Computed values

PBEsol run on single Sb atom adsorbed on Si(111) with a monolayer of F (one atop each top-layer Si atom) (remark: the same calculation in r2SCAN+rVV10 missed its lab check on barriers; the adatom is metastable, as it's lower once it enters or rearranges the surface; an idealized termination) finished: hopping diffusion barrier in the easiest direction = 0.007 eV
r2SCAN+rVV10 run on isolated W adatom on Cu(100) with 25% Ga in the top layer (remark: not checked against measurements; the adatom is metastable, as it's lower once it enters or rearranges the surface; functionals disagree on its spin; the added element's arrangement is assumed) finished: hopping diffusion barrier in the easiest direction = 0.692 eV, barrier for exchange with a surface atom = 0.359 eV
PBEsol run on a single Co adatom on Al(111) with Mg in a quarter of its top layer (remark: not checked against measurements; the adatom is metastable, as it's lower once it enters or rearranges the surface; functionals disagree on its spin; the added element's arrangement is assumed) finished: hopping diffusion barrier in the easiest direction = 0.952 eV, barrier for exchange with a surface atom = 0.002 eV
r2SCAN+rVV10 run on one adsorbed Y atom on an Ir(100) substrate (remark: this method missed its lab check on barriers) finished: hopping diffusion barrier in the easiest direction = 0.704 eV